DFT results

We ran rVV10 on ZrAg2 in I4/mmm and found that its volume is 20 A^3/atom.